Formula & Space group & Case & Theory & Remark & Result \\
\hline
Ru & P6$_{3}$/mmc & Ta on Ru's site at the top of the slip by 1/3[-12-10] on (10-10) & PBEsol on r2SCAN geometries & not checked against measurements; the reference site may not be converged & segregation energy (on the site nearest the fault plane, negative if bound) -0.566 eV \\
SiC & P63mc & P on C's site at the single Shockley stacking fault (4,2) on (0001), 6H polytype, Zhdanov numbers counted towards the Si face, charge +1 & PBEsol on r2SCAN geometries & not checked against measurements & segregation energy (on the site nearest the fault plane, negative if bound, from the side of the polar fault on which the guest's energy is lower) 0.077 eV; segregation energy (on the lowest site near the fault, negative if bound, from the side of the polar fault on which the guest's energy is lower) -0.029 eV \\